Computed values

Q: What does PBEsol give for the (100) surface of K2CdGeO4 (space group I-4) (8.8 Å film)?
A: The γ_surf is 0.53 J/m2.

Q: What does HISS give for the Ta-Au compound Ta5Au (space group Cmmm, no. 65)?
A: The N(E) within ~0.2 eV of E_F is 0.709 states/eV per atom.

Q: What does PBEsol give for a neutral Ir vacancy in IrPt3Ge4 (space group Pm) (32-atom cell)?
A: The N(E) within ~0.4 eV of E_F is 0.265 states/eV per atom.

Task: estimate the HSE06 result for C substituting for O (site 1 of 2) in Ta2VO6 (space group P42/mnm) (1 in 24) (remark: not the ground state; doubtful: the run may have ended in a false, metastable or unconverged electronic or spin state).
Answer: calculated widest gap in the density of states around E_F 0.528 eV, calculated highest occupied to lowest unoccupied eigenvalue gap 0.000 eV and largest local magnetic moment (spin contribution) 2.275 Bohr magnetons